Computed values

When Ni3PdCu2Sn2 (Pn-3m) is calculated with MACE-MPA-0 (machine-learned potential), the energy of formation is -0.2 eV per atom.
We ran PBEsol on W4Ta7Mo5 (P-43m) and found that its energy of formation is -0.1 eV per atom.